Simulation summary

RhHg2 (P4/mmm), (100) surface by r²SCAN+rVV10 => surface formation energy 1.20 J m-2
PaSr₂N₃(131) surface (C2/m, monoclinic) by DFT-r2SCAN => surface formation energy 0.73 J m-2
BaCo2P4 (I4/mmm) by DFT-r2SCAN => volume 17.2 Å^3/atom
K4Hg2PoSe (R-3m), neutral Se vacancy, Se-rich by r²SCAN+rVV10 => ΔE_f 3.79 eV